Simulation summary

WTaLiO6 (space group #146) was studied in r2SCAN, where its ε_∞ equals 5.11, its lowest optical phonon frequency at Γ equals 118 cm-1, its maximum zone-center phonon frequency with LO-TO splitting equals 995 cm-1 and its average frequency ω_avg of the polar lattice vibrations equals 151 cm-1.
MnSi4P5 (space group #1) was studied in r2SCAN, where its ε_∞ equals 18.52, its lowest optical phonon frequency equals 115 cm-1, its maximum zone-center phonon frequency with LO-TO splitting equals 531 cm-1, its largest principal refractive index equals 4.54 and its mean Born dynamical charge on Mn equals -7.58 e.
RbNbO3 (rubidium niobate) (space group #99) was studied in r2SCAN, where its ε_∞ equals 3.89, its lowest optical phonon frequency at Γ equals 114 cm-1 and its maximum zone-center phonon frequency with LO-TO splitting equals 914 cm-1.
PaInPb2S6 (space group #14) was studied in PBEsol, where its ε_∞ equals 10.39, its lowest optical phonon frequency at Γ equals 29 cm-1, its maximum zone-center phonon frequency with LO-TO splitting equals 363 cm-1, its mean Born dynamical charge on In equals 4.51 e and its largest principal refractive index equals 3.27.